α-quartz SiO2(10-10) at 7.6 vicinal silanol groups/nm², etch step (*O)3SiF + H2O(g) → (*O)2SiF(OH) + *OH (H2O breaking the Si-O back bond), 1.31 nm² cell / HSE06-D3(BJ)//r2SCAN+rVV10 / calculated pre-reaction bandgap of the thin slab with surface states: 7.42 eV / position of the slab's highest filled level prior to reaction, with the vacuum level set to zero: -9.28 eV / slab LUMO energy vs. vacuum before the reaction step: -1.86 eV / calculated electronic band gap of the thin slab in the transition structure, with surface states included: 7.55 eV / calculated thin-slab energy gap with the products still on the surface, taking surface states into account: 7.47 eV